{"formula": "Y2Ni6Ga", "sg": "C2/m, monoclinic", "xc": "r2SCAN", "interband ε2 (0.5 eV)": 78, "interband ε2 (0.75 eV)": 67, "interband ε2 (1 eV)": 48, "interband ε2 (1.25 eV)": 38, "interband ε2 (1.5 eV)": 27, "interband ε2 (2 eV)": 18}
{"formula": "Cr(N2H5)2(SO4)2", "sg": "P-1, triclinic", "xc": "r2SCAN+rVV10 shifted to the HSE06 gap", "onset of direct absorption at 1 per μm [eV]": 5.70, "theoretical onset above band gap [eV]": 1.33, "onset of direct absorption at 10 per μm [eV]": 6.05, "direct absorption at 589 nm [per μm]": 0.00, "efficiency of an ideal solar cell 0.5 μm thick by direct absorption [%]": 0.0}
{"formula": "Mg2PtZn", "sg": "Pmmn, orthorhombic", "xc": "r2SCAN", "colour CIELAB (L*)": 91, "colour CIELAB (a*)": -3, "colour CIELAB (b*)": 7, "colour CIELAB (C*)": 8}
{"formula": "K2BaCeSe4", "sg": "P2/m", "xc": "r2SCAN+rVV10", "formation energy [eV per atom]": -1.87}